| compound | space group | system | theory | remark | result |
|---|---|---|---|---|---|
| L12 Fe3Ga | Pm-3m | Ge substituting for Ga, 1 in 8 | DFT-PBEsol | - | N(E) within ~0.4 eV of EF 0.650 states/eV per atom; spin polarization P close to the Fermi level -18.00 %; total spin moment per cell 54.71 Bohr magnetons; largest on-site spin moment 2.353 Bohr magnetons |
| hexagonal Al₅Mo | #182 | platinum on the aluminum site (Pt_Al) (site 1 of 3), on 1 of 30 sublattice sites | DFT-HSE06 | - | N(E) within ~0.4 eV of EF 0.231 states/eV per atom |
| Ga3AlSb4 | I222 | Mg substituting for Ga (site 2 of 2), 1 in 9 | DFT-r2SCAN | - | N(E) within ~0.4 eV of EF 0.359 states/eV per atom |
| TaNb4CN4 | I4mm | - | DFT-PBEsol | doubtful: the average over energy may be far from the value at the Fermi level itself, and can even change the other way | N(E) within ~0.4 eV of EF 0.403 states/eV per atom |
| tetragonal Pt₂FeTi | #123 | - | DFT (LDA) | - | N(E) within ~0.4 eV of EF 0.661 states/eV per atom; spin polarization P close to the Fermi level -69.46 %; largest on-site spin moment 2.161 Bohr magnetons |
| monoclinic Sn₂In₂AgAu₇ | #12 | - | SG4 | - | N(E) within ~0.4 eV of EF 0.367 states/eV per atom |
| tetragonal Y₂SiSe | #123 | - | MS-B86bl | - | N(E) within ~0.4 eV of EF 0.225 states/eV per atom |
| tetragonal Al₃CuPt₂ | #115 | - | DFT-r2SCAN | - | N(E) within ~0.4 eV of EF 0.368 states/eV per atom |
| Y5Au2Sb | I4/mcm | - | DFT-HSE06 | - | N(E) within ~0.4 eV of EF 0.659 states/eV per atom |
| TbRuGa3 | Pm-3m | neutral O interstitial, 30-atom cell | MS1 | - | N(E) within ~0.4 eV of EF 0.553 states/eV per atom; spin polarization P close to the Fermi level -28.76 %; total spin moment per cell 35.9 Bohr magnetons; largest on-site spin moment 5.845 Bohr magnetons |
| tetragonal ordered TiPtCuIn₀.₅Al₀.₅ | #115 | - | DFT (LDA) | - | N(E) within ~0.4 eV of EF 0.455 states/eV per atom |
| tetragonal RhFeSe₂ | #115 | tellurium on the selenium site (Te_Se), 25% Te substitution | HSE06+D3(BJ) | - | N(E) within ~0.4 eV of EF 0.374 states/eV per atom |
| tetragonal AlAgPdPt | #99 | cadmium on the aluminum site (Cd_Al), on 1 of 8 sublattice sites | MS-PBEl | - | N(E) within ~0.4 eV of EF 0.264 states/eV per atom |
| tetragonal Ga₂Zn₆Y | #123 | - | DFT-HSE06 | - | N(E) within ~0.4 eV of EF 0.196 states/eV per atom |
| tetragonal Pd₆ScMg | #123 | neutral magnesium on the palladium site (Mg_Pd) (next to 8 Pd and 4 Sc), cell size N_atoms = 32 | BEEF-vdW | - | N(E) within ~0.4 eV of EF 0.685 states/eV per atom |
| tetragonal AlNb₁₄Ti | #123 | - | DFT-r2SCAN | - | N(E) within ~0.4 eV of EF 1.180 states/eV per atom |
| CuAuSn | I4/mmm | Li substituting for Au, 1 in 10 | AM05 | - | N(E) within ~0.4 eV of EF 0.315 states/eV per atom |
| W3MoC2 | P2/m | - | DFT-r2SCAN | - | N(E) within ~0.4 eV of EF 0.494 states/eV per atom |
| hexagonal Al₂Pt₃Sr | #191 | silicon on the aluminum site (Si_Al), 25% Si substitution | DFT (LDA) | doubtful | N(E) within ~0.4 eV of EF 0.297 states/eV per atom |
| monoclinic CuScMg₂ | #12 | - | HSE12s | - | N(E) within ~0.4 eV of EF 0.561 states/eV per atom |
| hexagonal MoAs | #187 | - | DFT-HSE06 | - | N(E) within ~0.4 eV of EF 0.345 states/eV per atom |
| cubic Cu₄PdYb | #216 | nickel on the copper site (Ni_Cu), on 1 of 16 sublattice sites | MVS | - | N(E) within ~0.4 eV of EF 0.292 states/eV per atom |
| tetragonal ordered Ta₀.₅Nb₀.₅B | #123 | - | MS-PBEl | - | N(E) within ~0.4 eV of EF 0.205 states/eV per atom; TaB–NbB mixing energy (Fm-3m endmembers as reference) -1.831 meV per atom |
| monoclinic ordered Hf₀.₅Ti₀.₅Se₁.₂₅Te₀.₇₅ | #6 | - | DFT-r2SCAN | - | N(E) within ~0.4 eV of EF 0.320 states/eV per atom |
| tetragonal Pd₃ScMg₂ | #123 | neutral vacant palladium site (Va_Pd) (next to 4 Mg, 6 Pd and 4 Sc), cell size N_atoms = 24 | DFT-r2SCAN | - | N(E) within ~0.4 eV of EF 0.453 states/eV per atom |
| osbornite (TiN) | - | - | LDA (VWN) | - | N(E) within ~0.4 eV of EF 0.422 states/eV per atom |
| triclinic ordered Sn₀.₅Si₃Ge₂.₅C | #1 | antimony on the germanium site (Sb_Ge) (site 1 of 5), on 1 of 10 sublattice sites | rev-vdW-DF2 | - | N(E) within ~0.4 eV of EF 0.139 states/eV per atom |
| tetragonal AgNiPd₆ | #123 | neutral palladium on the silver site (Pd_Ag), cell size N_atoms = 32 | DFT-PBEsol | - | N(E) within ~0.4 eV of EF 1.419 states/eV per atom; spin polarization P close to the Fermi level -29.00 %; total spin moment per cell 8.11 Bohr magnetons; largest on-site spin moment 0.896 Bohr magnetons |
| TiRhCu | I4mm | neutral O interstitial, 27-atom cell | TASK | - | N(E) within ~0.4 eV of EF 0.499 states/eV per atom |
| Hf3Fe2Ni | P4/mmm | Co substituting for Ni, 1 in 4 | DFT-r2SCAN | - | N(E) within ~0.4 eV of EF 0.685 states/eV per atom |
| rhombohedral TaS₂ | #166 | gold on the tantalum site (Au_Ta), on 1 of 8 sublattice sites | DFT (LDA) | - | N(E) within ~0.4 eV of EF 0.475 states/eV per atom |
| trigonal PdTe₂ | #164 | - | r2SCAN+D3(BJ)-ATM+SOC | - | N(E) within ~0.4 eV of EF 0.446 states/eV per atom |